Calculated properties

DFT-r2SCAN run on ordered BaPd3Ga0.5Al0.5 [R-3m] finished: mean Bader charge (Ba) = 1.33 e, mean Bader charge (Pd) = -0.80 e, mean Bader charge (Ga) = 0.32 e, mean Bader charge (Al) = 1.83 e
r2SCAN+rVV10 run on Tl2HfI5Cl [I4mm] finished: mean Bader charge (Tl) = 0.71 e, mean Bader charge (Hf) = 2.16 e, mean Bader charge (I) = -0.58 e, mean Bader charge (Cl) = -0.69 e